bare Ru(0001), reaction Ru(dmbd)(CO)3 → C9H9O3Ru* + H* (by C-H scission; Ru(dmbd)(CO)3 = tricarbonyl(2,3-dimethylbutadiene)ruthenium) at a full inhibitor layer of butanal (bound by butanal → C4H7O* + ½ H2; 3.8 per nm²), less one molecule per cell,, 1.57 nm² cell; r2SCAN+rVV10; Bader charge of the reacting Ru atom at the transition state -0.03 e; Bader charge of the reacting C atom at the transition state -0.14 e; Bader charge of the reacting H atom at the transition state -0.04 e